Simulation summary

Crystal  Symmetry  Functional  Remark  E_mix (ref. In2Al3P5 and In2Al3As5, both Imm2) [meV/atom]
monoclinic ordered In0.4Al0.6As0.4P0.6  Cm  HSEsol  doubtful: it includes the strain energy of another functional's geometry  3.411